Simulation summary

## Cd2Zn3S4Se (No. 119)
PBEsol results
average volume per atom: 21.9 Å³/atom

## Ti2Nb (I4/mmm)
vdW-DF-cx results
computed E_gap: 0.00 eV
experimental value: Ti2Nb (phase not stated): band gap 0 eV (a metal, no gap)

## Ta5NbCN2 (No. 156)
PBEsol results
average volume per atom: 13.4 Å³/atom

## Ga3Al2As3P2 (Cm), +2.25% shear strain between [001] and [010]
HSE06 results
remark: without LO-TO splitting
highest optical phonon frequency at Γ: 435 cm-1

## LiNbO3-type LiTaO3, uniaxial strain ε = +3% along [0001]
r2SCAN results
lattice constant a: 5.095 Å
unit-cell parameter c: 14.21 Å
mass per unit volume: 7.355 g cm⁻³
average nearest-neighbor distance: 1.933 Å
shortest center-to-vertex distance in the Ta coordination polyhedron: 1.906 Å
maximum first-shell bond length around tantalum: 2.098 Å
experimental value: unstrained LiTaO3 (R3c): a = 5.143, c = 13.756 Å (single crystal); unstrained LiTaO3 (trigonal (3m), R3c): density 7.46 g/cm³ (single crystal)

## YAlO3 (No. 156), -3% equibiaxial strain in (0001), other strain components zero
MACE-MPA-0 (machine-learned potential) results
total energy per atom referenced to zero strain: 28.06 meV per atom
mean in-plane normal stress in the tension-positive convention: -12.11 GPa

## RbLaIn2Cl6 (R3), +0.8% biaxial strain in the (10-10) plane
PET-OMat-S (machine-learned potential) results
average volume per atom: 38.2 Å³/atom

## WMoO4 (R3m)
LDA results
average volume per atom: 11.1 Å³/atom